HSE06 gives In4P3As in P3m1 (+1.6% uniaxial strain along [0001]) a calculated band gap of 0.9 eV.

LDA predicts that GaCd2AgTe4 in Pmn21 has a calculated band gap of 0.4 eV.

MVS gives W2Ir3Zn in P4/mmm a DOS within ~0.2 eV of EF of 0.402 states/eV per atom.

PBEsol predicts that In2CuAgAu2 in P-4m2 has an atomic volume of 20 A^3/atom.

TPSS gives PtRh2Co in I-4m2 a DOS within ~0.2 eV of EF of 1.358 states/eV per atom, a mean Fermi velocity ⟨vF⟩ of 3.016 10⁵ m/s, a spin polarization ratio near the Fermi energy of -20.56 % and a highest spin moment of any atom of 1.882 μ_B.

r²SCAN predicts that Ir2GeSb in Pmc21 has a density of 13.79 g/cm³, an average nearest-neighbour interatomic distance of 2.478 angstrom, a lattice parameter a of 3.792 angstrom, a lattice constant b of 6.471 angstrom, a c-axis length of 5.683 angstrom and a mean bond length between the Ir site and its 10 nearest neighbours of 2.809 angstrom.

HSE06 gives PtRu in P4/mmm a DOS within ~0.4 eV of EF of 0.945 states/eV per atom.

AM05 predicts that ScKO2 in P63/mmc has an average ε∞ of 3.908, a zero-frequency electronic refractive index (directional average) of 1.977 and a linear birefringence (e-ray index minus o-ray index) of -0.181.

HSE12s+SOC predicts that Al5CoY in P4/mmm (using the ScCoAl5 cell parameters) has a DOS within ~0.2 eV of EF of 0.223 states/eV per atom.

HSE06 gives V4WTa in Cmmm an atomic volume of 14 A^3/atom.

LDA gives HfScN2 in P63/mmc a formation energy of -2.3 eV per atom.

revTPSS gives B2 NiAl in Pm-3m (+1% uniaxial strain along [110]) a DOS within ~0.2 eV of EF of 0.415 states/eV per atom, a mean Fermi velocity ⟨vF⟩ of 6.973 10⁵ m/s, a strain energy of 0.955 meV/atom and a stress along the uniaxial loading direction (positive for tension) of 2.669 GPa.

r²SCAN gives WMnB4 in Immm (remark: doubtful) a lowest zone-center optical phonon frequency (negative if imaginary) of 128.9 cm⁻¹.

AM05 gives LiYPtSi in F-43m an atomic volume of 16 A^3/atom.

r2SCAN+D3(BJ) predicts that SnZrHfS6 in R3 has a density of 4.674 g/cm³, an average nearest-neighbour interatomic distance of 2.554 angstrom, a lattice parameter a of 6.342 angstrom, a c-axis length of 17.77 angstrom and a mean bond length between the Zr site and its 6 nearest neighbours of 2.574 angstrom.

HSEsol predicts that Ru6TiW in P-6m2 has a calculated band gap of 0.0 eV.

HSE06 predicts that Ca3Ga6BiSb2 in C2/m has a formation energy of -0.4 eV per atom.

r²SCAN gives Pt3HfB in Pm-3m a formation energy of -0.5 eV per atom.

PBEsol gives AlCu3 in P63/mmc an atomic volume of 12 A^3/atom.

r²SCAN predicts that Ga3PAs2 in I-4m2 (+1.2% biaxial strain in the (001) plane) has an atomic volume of 22 A^3/atom.

PET-OMat-S (machine-learned potential) predicts that HfPdZnSi2 in I-4m2 has an atomic volume of 16 A^3/atom.

AM05 gives Sn3Co2 in P-3m1 (using the Co2In3 cell parameters) a DOS within ~0.2 eV of EF of 0.485 states/eV per atom.

r²SCAN gives Ga5Al2P3Sb4 in R3m (+1.5% biaxial strain in the (0001) plane) a lattice parameter a of 4.204 angstrom, a c-axis length of 70.60 angstrom, a density of 4.529 g/cm³, an average nearest-neighbour interatomic distance of 2.493 angstrom, a shortest Ga–neighbor distance in the first coordination shell of 2.373 angstrom and a distance from Ga to its farthest first-shell neighbor of 2.655 angstrom.

evGW0@PBEsol gives IrCuK2H6 in P-3m1 ((0001) biaxial strain, ε = +1%) a calculated band gap of 3.7 eV.

GW (G0W0 from PBE) gives Ga3P2As in P3m1 a calculated minimum vertical band gap of 1.804 eV.

r²SCAN predicts that InRh2Mg in P4/mmm has an atomic volume of 16 A^3/atom.

WC predicts that zinc-blende CdS in F-43m (-0.5% biaxial strain in the (110) plane) has a strain energy of 0.432 meV/atom and a mean in-plane normal stress in the tension-positive convention of -0.445 GPa.

SOGGA11 predicts that Sc2PdZn in P4/mmm has an atomic volume of 19 A^3/atom.

r2SCAN+SOC predicts that Ga3Al3Co2Ti4 in I4/mmm has a magnetic moment of 0.1 μ_B/atom.

HSE06 gives Mg3CaH4N4 in P2 a formation energy of -0.6 eV per atom.

r²SCAN gives Ti2HfGeO8 in Imm2 a formation energy of -3.1 eV per atom.

PBEsol predicts that AlWO4 in C2/m ((001) biaxial strain, ε = -2%) has a strain energy of 10.11 meV/atom and a mean in-plane normal stress in the tension-positive convention of -8.222 GPa.